compound	space group	case	functional	result
RuPt	P4/mmm	-	rSCAN	DOS within ~0.2 eV of EF 1.322 states/eV per atom; Fermi-surface average of vF 4.923 10⁵ m/s
In₄PbGe₃Te₄	Pm	under biaxial strain of +2.25% in the (001) plane	rVV10	mean in-plane normal stress in the tension-positive convention 1.402 GPa
Ga₇P₆Sb	Cm	-	GW (G0W0 from HSE06)	calculated minimum vertical band gap 1.754 eV
Ba₄NiNbO₈	Cmmm	-	DFT (PBEsol)	average volume per atom 15.0 Å^3/atom
Zr₆AuBi₂	P6̄2m	-	r2SCAN-L	average volume per atom 23.2 Å^3/atom
BaZnCdGa₂	Imm2	-	HSE06 hybrid DFT	DOS within ~0.2 eV of EF 0.361 states/eV per atom; G_Hill 31.22 GPa; Hill Young's modulus EH 76.14 GPa; Poisson's ratio (Voigt–Reuss–Hill average) 0.219; polycrystalline longitudinal sound velocity 3.718 km/s; polycrystalline transverse sound velocity 2.229 km/s
AsTe2	R-3m	on the lattice of AsSe2	HSE06+D3(BJ)	calculated bandgap energy 0.00 eV
HfMoZr4N6	Pm	-1.2% uniaxial strain along [001]	r2SCAN+rVV10	DOS within ~0.4 eV of EF 0.316 states/eV per atom; energy relative to the unstrained structure 1.749 meV/atom; σ (uniaxial, tension positive) -3.958 GPa